First-principles data

Formula, Case, Functional, Remark, "Bond strength (BDE, 0 K) [eV]"
vapor-phase CF₃CF=CHF splitting into neutral CHFCFCF₂ and F fragments, "parent molecule: (Z)-1,2,3,3,3-pentafluoropropene", B2GP-PLYP-D3(BJ)//ωB97X-D3(BJ), not checked against measurements, 4.99
bond scission in a free CH₂CN molecule to form CN and CH₂, parent molecule: cyanomethyl radical, r2SCAN-D4//ωB97X-D3(BJ), not checked against measurements, 5.91
the gas-phase dissociation SiH2I → SiHI + H, -, r2SCAN-D4//ωB97X-D3(BJ), not checked against measurements, 2.72
the gas-phase dissociation Si(OH)2(OMe)2 → Si(OH)(OMe)2 + OH, -, ωB97M-V//ωB97X-D3(BJ), not checked against measurements, 5.93
gas-phase dissociation Sb(OEt) → Sb + OEt, -, r2SCAN-D4//ωB97X-D3(BJ), not checked against measurements; a structure keeps a stray imaginary mode, 2.38
gas-phase dissociation BCl2(OiPr) → BCl(OiPr) + Cl, -, B2GP-PLYP-D3(BJ)//ωB97X-D3(BJ), not checked against measurements, 5.07
the gas-phase dissociation WHF5 → WF5 + H, -, CCSD(T)//ωB97X-D3(BJ), not checked against measurements, 1.99
dissociation of SiCl₂I into SiClI and Cl in the gas phase, -, B2GP-PLYP-D3(BJ)//ωB97X-D3(BJ), not checked against measurements, 2.91
bond scission in a free SnCl₂(CO) molecule to form SnCl₂ and CO, -, r2SCAN-D4//ωB97X-D3(BJ), not checked against measurements, 0.20
bond scission in a free CuCl(N₂) molecule to form CuCl and N₂, -, r2SCAN-D4//ωB97X-D3(BJ), not checked against measurements, 1.45
reaction B(CF₃)(g) → B(g) + CF₃(g), -, r2SCAN-D4//ωB97X-D3(BJ), not checked against measurements, 3.04
gas-phase dissociation Zr(NH2)3(NMe2) → Zr(NH2)2(NMe2) + NH2, -, B2GP-PLYP-D3(BJ)//ωB97X-D3(BJ), not checked against measurements, 4.24
dissociation of CHClBr into CHCl and Br in the gas phase, -, CCSD(T)//ωB97X-D3(BJ), not checked against measurements; a ground state's spin is unsure; spin-contaminated, 2.91
the gas-phase dissociation SiBr(OMe) → Si(OMe) + Br, -, B2GP-PLYP-D3(BJ)//ωB97X-D3(BJ), not checked against measurements, 3.91
dissociation of POCl into PO and Cl in the gas phase, -, B2GP-PLYP-D3(BJ)//ωB97X-D3(BJ), not checked against measurements, 3.66
the gas-phase dissociation TiEtCl3 → TiEtCl2 + Cl, -, r2SCAN-D4//ωB97X-D3(BJ), not checked against measurements, 4.47